| compound | space group | method | result |
|---|---|---|---|
| CoLaN3 | P-1 | r²SCAN shifted to the HSE06 gap | theoretical absorption onset relative to the band gap 0.24 eV; photon energy at which the direct absorption coefficient reaches 10 μm⁻¹ 2.01 eV; coefficient of direct absorption for 589 nm light 14 per μm; η_max of an ideal 0.5 μm thick solar cell (direct transitions only) 21.2 % |
| Ag2RhSc3 | Cmmm | DFT (r2SCAN) | width of the hyperbolic frequency range 0.00 eV; ⟨ε2^inter⟩ (800–2500 nm) 18 |
| Y4BiSeS2 | P2/m | DFT (r2SCAN) | ΔHf -1.87 eV atom⁻¹ |
| RhCa2Ge2 | C2/m | DFT (r2SCAN) | atomic volume 21.5 Å^3/atom |